ZrCl4 on α-cristobalite SiO2(101) with 4.9 NH2/nm², intact molecule, surface coverage 0.61 nm^-2 by HSE06-D3//r2SCAN+rVV10 (remark: not checked against measurements; the surface is metastable, as it has a lower form) -> adsorption energy (negative if bound) -1.79 eV
B2H6/fluorinated rutile-TiO2(110) (F_t 5.2 nm⁻², F_br 5.2 nm⁻²), intact molecule, surface coverage 0.87 nm^-2 by r2SCAN+rVV10 (remark: the surface is metastable, as it has a lower form; at best metastable, as a reacted form is lower in r2SCAN+rVV10) -> deformation energy of the surface 0.00 eV, deformation energy of the adsorbate 0.00 eV, interaction energy of the deformed adsorbate and surface -0.21 eV, nonlocal dispersion term of the adsorption energy -0.15 eV